Computed values

monoclinic ZrO2 in P21/c, C on O's site next to Hf on Zr's site, charge +3, spin 1/2, on the O site with 3 Zr at a mean 2.09 Å, about C1 symmetry, nucleus: Zr with 7 O at 2.09 to 2.23 Å, 2.92 Å from the atom with the most spin; r2SCAN on HSE06 geometries (remark: the isotropic part lacks core polarization; in a test radical the isotropic part was over 25% off the all-electron value); axial ⁹¹Zr hyperfine coupling b (A∥ = a + 2b) -1.80 MHz
gaseous Pt(CH3O)2(CH3)Cp; ωB97X-D3(BJ); dipole moment 4.81 D
reaction Ir(C2H4)2(Cp)* → Ir(cyclo[CCHCHCHCH])(C2H4)2* + H* on Ir(211) precovered with 7.7 NH per nm², lateral cell area: 1.82 nm²; harmonic transition-state theory on RPBE//rev-vdW-DF2 (remark: an adsorbate's ring lies on the surface, and has nearly left its metal; may be too fast, as any rise to the separated fragments isn't counted; the reactant is unbound in this method, so this means little); log10 of the forward rate constant in s⁻¹ (200 °C) 13.0; log10 of the forward rate constant in s⁻¹ (300 °C) 13.1; log10 of the forward rate constant in s⁻¹ (400 °C) 13.1
amorphous GeSe2, reaction Ge-Se + H2 → Ge-H + H-Se of one molecule with one Ge-Se bond, at one 2.4 Å bond picked for a low product, with the attacked Ge bonded to 4 Se, and the leaving Se to 2 Ge at an angle of 79° to the bond, at the transition state; r2SCAN+rVV10 (remark: a learned potential made the glass); imaginary wavenumber with the rest of the glass held still 5 cm-1; distance from the attacked Ge to the leaving Se 3.94 Å; distance from the attacked Ge to the molecule's attacking H 2.84 Å; distance from the molecule's attacking H to the transferred H 0.76 Å; distance from the leaving Se to the transferred H 2.61 Å